DFT results

Calculations on a surface Rh atom (bonded to 9 Rh, and to 2 C of the adsorbate; 0.2 Å above the adsorbate-free surface's top heavy atom; one of 2 alike) beside intact adsorbed Ru(EtCp)2 on bare Rh(111) surface (coverage 1.01 per nm²) with PBEsol ΔSCF on r²SCAN+rVV10 geometries (remark: its lab check passed, but had no case like this; partly dissociated, with a bond stretched by over 18%) yield a Rh 3d5/2 binding energy (referenced to the Fermi level, calibrated to one measured line) of 307.15 eV and a XPS chemical shift of Rh 3d5/2 from the substrate component of -0.07 eV.